Calculated properties

r2SCAN predicts that ZnAlPS (R3m) has a direction-averaged hole mass m<sub>h</sub> (harmonic mean) of 0.387 m₀.